DFT results

Q: What does r²SCAN+rVV10 give for an O atom (in O3Ru; bonded to Ru, and to 2 Al of the surface; one of 2 alike) of reacted RuO4 (split into O3Ru (on Al) and O (on Al)) on clean Al(111) surface (surface coverage 0.91 nm⁻²) (remark: other products may be lower)?
A: The bond length O-Ru is 2.03 Å, the shortest bond length O-Al (to the surface) is 1.82 Å, the longest bond length O-Al (to the surface) is 1.85 Å and the height above the adsorbate-free surface's top heavy atom is 1.4 Å.